DFT results

When a (110) slab of MgCN2 (I-42d) (15.8 Å film) is calculated with HSE, the min. internuclear distance is 1.186 angstrom.
We ran r²SCAN on Ga2LaSr (P21/m) and found that its min. internuclear distance is 2.665 angstrom.
When CdK2SbH (P21/m) is calculated with HSE, the min. internuclear distance is 1.931 angstrom.
When WV9 (P21/m) is calculated with r²SCAN, the min. internuclear distance is 2.522 angstrom.
We ran HSE on TaO2 (P21/c) and found that its min. internuclear distance is 1.948 angstrom.
When MoGe2O6 (C2/c) is calculated with r²SCAN, the min. internuclear distance is 1.727 angstrom.
When VRh (P2/m) is calculated with r²SCAN, the min. internuclear distance is 2.488 angstrom.
We ran GGA-PBEsol on LuVO4 (P2/c) and found that its min. internuclear distance is 1.711 angstrom.
When AuFeSb4 (P2/m) is calculated with r²SCAN, the min. internuclear distance is 2.450 angstrom.
When Ga4Au2Sr3 (C2/m) is calculated with r²SCAN, the min. internuclear distance is 2.590 angstrom.
We ran GGA-PBEsol on AgYSrSe3 (P21/m) and found that its min. internuclear distance is 2.605 angstrom.
We ran r²SCAN on Zr5S2 (C2/c) and found that its min. internuclear distance is 2.555 angstrom.
We ran r²SCAN on TiY5N6 (C2/m) and found that its min. internuclear distance is 2.252 angstrom.
We ran r²SCAN on Rh3Sn4 (C2/m) and found that its min. internuclear distance is 2.650 angstrom.
We ran HSE on TlPO3 (P21/c) and found that its min. internuclear distance is 1.486 angstrom.
We ran r²SCAN on Si3CSn2 (Cm) and found that its min. internuclear distance is 1.889 angstrom.
We ran HSE on Li2BrI (Cm) and found that its min. internuclear distance is 2.528 angstrom.
When Ba2Bi2O2Te3 (C2/m) is calculated with r²SCAN, the min. internuclear distance is 2.106 angstrom.
When K2MgGeS4 (C2) is calculated with HSE, the min. internuclear distance is 2.221 angstrom.
We ran r²SCAN on the (11-20) surface of FeCo4Ni (P3m1) (3.7 Å film) and found that its min. internuclear distance is 2.267 angstrom.
When Zn3SSe2 (Cc) is calculated with HSE, the min. internuclear distance is 2.357 angstrom.
We ran HSE on Lu2Si2O7 (P21/c) and found that its min. internuclear distance is 1.623 angstrom.
When KGeF3 (P21/m) is calculated with HSE, the min. internuclear distance is 1.836 angstrom.
We ran r²SCAN on Zr3ScY2N6 (C2/m) and found that its min. internuclear distance is 2.260 angstrom.
We ran HSE on Cd3ZnS3Te (Cm) and found that its min. internuclear distance is 2.395 angstrom.
When Ga3Co6Fe (P21/m) is calculated with r²SCAN, the min. internuclear distance is 2.422 angstrom.
When Tl2Ag2USe4 (C2/m) is calculated with GGA-PBEsol, the min. internuclear distance is 2.608 angstrom.
When In6PSb5 (C2/m) is calculated with r²SCAN, the min. internuclear distance is 2.796 angstrom.
When Au6La (C2/c) is calculated with r²SCAN, the min. internuclear distance is 2.773 angstrom.
When Nb2O3 (C2/c) is calculated with r²SCAN, the min. internuclear distance is 2.063 angstrom.
We ran r²SCAN on LaCa5N4 (C2/m) and found that its min. internuclear distance is 2.372 angstrom.
We ran GGA-PBEsol on TiBaS4 (C2/c) and found that its min. internuclear distance is 2.075 angstrom.